First-principles data

Compound; System; Method; Remark; Shortest adsorbate–surface Al–S distance [Å]; Largest change in Al-C bond length on adsorption [Å]
AlMe3 adsorbed on Ge(100)-(2×1), with one SH and one H on each dimer, and every SH on the same side of the row; molecularly adsorbed at 0.78 per nm²; r2SCAN+rVV10; at best metastable, as a reacted form is lower in r2SCAN+rVV10; 2.53; 0.032